Computed values

When Hf<sub>2</sub>NiPt (space group Pmc2<sub>1</sub>) is calculated with DFT-r2SCAN, the formation energy from the elements is -0.83 eV/atom.
We ran DFT-r2SCAN on GePN3 (space group Cc) and found that its ρ<sub>calc</sub> is 4.03 g/cc and its cohesive energy (E<sub>coh</sub>) is 4.60 eV/atom.
We ran r2SCAN+U+rVV10 on MnPoBr<sub>6</sub> (space group C2) and found that its volume is 31.9 A^3/atom.
We ran r2SCAN+rVV10 on NiTeSe (space group P3m1) and found that its ρ<sub>calc</sub> is 7.29 g/cc, its ΔE vs. competing phases is 7 meV/atom, its cohesive energy (E<sub>coh</sub>) is 3.66 eV/atom and its DOS at E<sub>F</sub> is 0.41 per eV per atom. Measurements on NiTeSe (kitkaite, P-3m1) find a density of 7.19 g/cm³ (calculated from cell).
We ran r2SCAN+rVV10 on TiTaNbMo (space group F-43m) and found that its ρ<sub>calc</sub> is 10.34 g/cc, its cohesive energy (E<sub>coh</sub>) is 6.51 eV/atom and its DOS at E<sub>F</sub> is 1.47 per eV per atom.
When LaMn<sub>2</sub>Si<sub>2</sub> (space group I4/mmm) is calculated with DFT-PBE, the magnetic moment is 0.00 μ_B/atom. In the lab, LaMn2Si2 (I4/mmm) shows a saturation moment per atom of 0.616 μB (ThCr2Si2 type, powder, 4.2 K, at 20 kOe, Faraday method).
We ran DFT-r2SCAN on BaLaMgRuO<sub>6</sub> (space group R3) and found that its ρ<sub>calc</sub> is 6.52 g/cc, its ΔE vs. competing phases is 15 meV/atom and its cohesive energy (E<sub>coh</sub>) is 5.75 eV/atom.
When RbCrCl<sub>3</sub> (space group Cmcm) is calculated with r2SCAN+U+rVV10, the largest site-resolved magnetic moment is 3.42 μB, the saturation magnetization is 0.00 T and the energy by which FM order is favored over the best competing order is -61 meV per magnetic atom.